Task: estimate the rev-vdW-DF2 result for the reaction Ru(tmm)(CO)3* → Ru(CO)3* + tmm* on Ru(0001) precovered with 5.0 O per nm² (1.59 nm² cell, tmm: trimethylenemethane) (remark: DFT didn't follow the whole path).
Answer: d$_{TS}$(Ru-C), breaking bond 2.17 angstrom, TS imaginary mode frequency with a frozen slab (absolute value) 187 cm⁻¹, net Bader charge on the adsorbate in the activated complex -0.98 e and zero-point energy correction to the forward activation energy -0.05 eV

Q: What does RPBE give for O trapped at a vacancy in Ni (Fm-3m) (ferromagnetic, O next to 4 Ni, including the vacancy's formation, O taken from H2O with release of H2) (remark: not checked against measurements)?
A: The heat of solution without zero-point correction is 3.38 eV and the E$_{sol}$ (with ZPE) is 3.14 eV.

Q: What does rev-vdW-DF2 give for solid Zr(C6H6NO)2(NMe2)2 (C6H6NO has SMILES Cc1cccc([O-])n1) (hypothetical P$\bar{1}$ molecular crystal with 2 formula units in the primitive cell, packing taken from the Ti analog) (remark: this method missed its lab check on differences between like compounds; this functional's sublimation energies depend on the pseudopotentials)?
A: The ΔE$_{sub}$ (static, no vibrations) is 132.3 kJ mol⁻¹, the ΔH$_{subl}$ at 298 K (est., static energy less 2RT) is 127.3 kJ mol⁻¹, the E$_{coh}$ (relative to isolated molecules at the in-crystal geometry) is 137.7 kJ mol⁻¹ and the monomer relaxation energy E(optimized) − E(crystal geometry) is -5.4 kJ mol⁻¹.

Task: estimate the LAK + Boltzmann transport result for CsCl-type NiAl(110) with an ordered adlayer of one O atom per primitive surface cell (primitive surface unit cell) (remark: the same calculation in r2SCAN missed its lab check on pure metals; the layer's order was imposed; the layer has no moiré or disorder to scatter from).
Answer: fraction of drift momentum lost in surface scattering, 1 - p (0 if specular) 0.852, Δρ·d per surface, thick-film limit, averaged over current directions 11.85 μΩ cm nm, dρ/d(1/t) per surface in the thick-film limit, J ∥ [001] 6.41 μΩ cm nm and dρ/d(1/t) per surface in the thick-film limit, J ∥ [1$\bar{1}$0] 17.32 μΩ cm nm

Task: estimate the HSE06 on r²SCAN geometries result for the I1 stacking fault on (0001) in CdS (P63mc) (under 3% tensile strain along the plane's normal, counting the work against that constant stress).
Answer: electron potential energy discontinuity at the fault, positive if higher on the cation-face side -0.032 eV

Task: estimate the HSE06 (partly with r²SCAN force constants) + T-matrix result for Y on B's site in BN (F-43m) (neutral) (remark: not checked against measurements; from a small supercell, whose images affect the defect strongly).
Answer: phonon frequency at the scattering resonance 4.4 THz

Q: What does r²SCAN+rVV10 give for P42/nmc Hf$_{0.5}$Zr$_{0.5}$O$_2$ containing 6.25 cation% Ga, 6.25 cation% Sc and compensating vacancies on 3.12% of O sites (relaxed lattice parameters and positions (zero stress), one Hf$_{14}$Zr$_{14}$Ga$_2$Sc$_2$O$_{62}$ SQS, no configurational averaging) (remark: this method missed its lab check; a more distorted form of the stress-free polar phase is lower)?
A: The total energy difference with respect to the polar Pca2_1 polymorph is -21.3 meV per formula unit.

Q: What does HISS give for H_i defect in amorphous Ga-Zn oxide, cation ratio Ga:Zn = 1:2 (mean across sites, E$_F$ at CBM, reservoir ½H$_2$) (remark: a learned potential made the glass; not checked against measurements; some of its traps are shallow in r2SCAN, and may ionise in a larger cell)?
A: The ΔE$_f$ (charge -1) is 0.10 eV.

Q: What does optB88-vdW//rev-vdW-DF2 give for the reaction HI* + O* → OH* + I* on Ni/Si-terminated NiSi(010) (axes b < a < c) (remark: not checked against measurements)?
A: The ΔE$_r$ (each adsorbed species calculated separately) is -1.03 eV.

Task: estimate the ωB97M-V//ωB97X-D3(BJ) result for the gas-phase dissociative ionization e⁻ + TaEtCl3 → TaEtCl2⁺ (rearranged) + Cl + 2 e⁻ (remark: not checked against measurements).
Answer: thermochemical threshold at 0 K 11.35 eV

Task: estimate the rev-vdW-DF2 result for the reaction SiH3* → SiH2* + H* on Si-terminated IrSi(011) (axes b < a < c) (remark: not checked against measurements).
Answer: ΔE$_r$ (each adsorbed species calculated separately) -0.28 eV

Task: estimate the PBEsol on HSE06 geometries result for the $\mathrm{O_{C}}$ defect in cubic diamond (C) (charge -1, spin 1/2, about Cs symmetry, nucleus: C with 3 C at 1.46 to 1.48 Å, 2.94 Å from the atom with the most spin).
Answer: carbon-13 contact hyperfine coupling 80.3 MHz, dipolar ¹³C hyperfine coupling constant T (A∥ = a$_{iso}$ + 2T) 30.5 MHz and atomic spin population (Voronoi partitioning) 0.260 electrons

Q: What does PBEsol at r²SCAN's lattice give for interstitial N in HfZrO4 (Pc) (polar orthorhombic phase, Hf and Zr in alternate (001) planes, charge -1, at a 3-fold site of O, C1 symmetry, local vibrational mode: the only one, mainly a stretch of O-N) (remark: its lab check passed, but had no case like this)?
A: The harmonic vibrational frequency is 920 cm⁻¹.

Q: What does r²SCAN+rVV10//PBE0-D3(BJ) give for the gas-phase reaction Al(CH3)2Cp → Al(CH3)2 + Cp (remark: not checked against measurements)?
A: The reaction enthalpy Δ$_r$H at T = 298 K is 320.9 kJ mol⁻¹.

Q: What does ωB97M-V give for the gas-phase reaction CoHI → Co + HI (remark: not checked against measurements; spin-orbit coupling is treated only roughly)?
A: The single-step enthalpy barrier at 298 K is 216.4 kJ mol⁻¹, the single-step Gibbs free energy barrier at 298 K and 1 bar is 213 kJ mol⁻¹, the single-step Gibbs free energy barrier at 500 K and 1 bar is 213 kJ mol⁻¹, the single-step Gibbs free energy barrier at 700 K and 1 bar is 213 kJ mol⁻¹ and the ΔS^‡ for one step at 298 K, 1 bar is 10 J/(mol K).

Q: What does r²SCAN with semicore states give for an O atom (bonded to 2 In and 2 Ga at 1.92 to 2.44 Å) in amorphous In-Ga-Zn oxide (In:Ga:Zn = 2:1:2) (defect-free, quenched sample 1) (remark: such values missed their lab check; a learned potential made the glass)?
A: The nuclear quadrupole coupling constant C_Q of ¹⁷O is 2.63 MHz.

Task: estimate the r2SCAN meta-GGA result for Ar migration by the interstitial mechanism in Cu (Fm-3m) (at rest Ar takes a site of Cu and pushes that atom out, at the highest saddle for diffusion in three dimensions, Ar next to 7 Cu) (remark: rough, from a coarse k-mesh).
Answer: relaxation volume ΔV$_{rel}$ 33.5 Å3

Task: estimate the HSE06 hybrid DFT result for the $\mathrm{F_{i}}$-$\mathrm{F_{i}}$ associate in Si (ground-state configuration in each charge state) (remark: the pair may not be bound).
Answer: min eig(P$_{ij}$), elastic dipole tensor, q = +2, E$_F$ − E$_{VBM}$ = 0 (positive for expansion) 8.8 eV, P$_2$ (principal elastic dipole components ordered P$_1$ ≤ P$_2$ ≤ P$_3$, positive = expansive), q = +2, E$_F$ = E$_{VBM}$ 16.1 eV and highest principal component of the elastic dipole tensor, P$_{max}$ (charge state +2, Fermi level at the valence band maximum, positive for expansion of the host) 23.0 eV

Q: What does B3LYP-D4/C-PCM give for the aqueous cleavage of the Ge-Si bond of Ge(SiH3)(OH)2-SiH3 (a cluster model of SiGe) by water (helped by ethylenediamine) (3 further explicit waters, etchant at 1 mol/L, associative path) (remark: this method missed its lab check; ωB97M-V's barriers for Ge and SiGe are far above those from measured etch rates)?
A: The ΔG(lower → upper point) at T = 25 °C using the barrier-determining pair from ωB97M-V is 103.2 kJ mol⁻¹.

Task: estimate the r²SCAN+rVV10 on rescaled rev-vdW-DF2 geometries result for substitutional C on one Al site 4.0 Å below the Al-terminated Al$_3$Ti(110) surface (off-site relaxation of C) (remark: the same calculation in rev-vdW-DF2 missed its lab check on pure metals).
Answer: E$_{sub}$ (C from CH$_4$(g) − 2 H$_2$(g), Al to Al(s)) 3.49 eV

Task: estimate the rev-vdW-DF2 result for an ordered monolayer of the phosphonic acid C2H7O3P (R-PO(OH)2 → RPO3H* + H*, R = ethyl, H* on a surface anion) on pristine ($\bar{1}$11) facet of monoclinic-phase HfO$_2$ (molecular coverage 2.29 nm⁻², 1 per periodic cell) (remark: not checked against measurements; protons moved, so the layer isn't quite the equation's product).
Answer: reaction energy per molecule relative to the uncoated surface and gas-phase molecules (negative = favorable) -3.75 eV and ΔE$_{rxn}$ per unit area (vs uncoated surface + gas, negative if exothermic) -8.6 eV/nm²

Task: estimate the HSE06 hybrid DFT result for the $\mathrm{O_{N}}$ defect in AlN (charge 0, spin 1/2, about Cs symmetry, nucleus: Al with 4 N at 1.89 to 1.92 Å, 2.95 Å from the atom with the most spin) (remark: this charge is never the stable one; the isotropic part lacks core polarization).
Answer: a$_{iso}$(²⁷Al) -9.92 MHz and b(²⁷Al) = (A$_∥$ − A$_{iso}$)/2 3.09 MHz

Task: estimate the ωB97X-V result for the transition structure for the gas-phase addition of MoOF$_4$ to the OSiH$_2$OSiH$_2$OSiH$_2$ ring to form MoO(OSiH$_2$OSiH$_2$OSiH$_2$F)F$_3$ (singlet path; second reactant: a molecular model of a siloxane ring of three Si; surface modeled: silica).
Answer: d(Si–F) of the forming bond 1.79 angstrom and Mayer bond order of the developing silicon–fluorine bond 0.62

Q: What does PBEsol on rescaled r²SCAN geometries (VASP) give for substitutional Sn on the Si site at the (4,4) quadruple Shockley stacking fault on the (0001) plane in SiC (P6$_3$mc, hexagonal) (polytype 4H, Zhdanov numbers along the outward normal of the Si face, net charge 0) (remark: not checked against measurements)?
A: The segregation energy at the site closest to the fault plane (relative to the bulk hexagonal site, negative if bound) is -0.003 eV.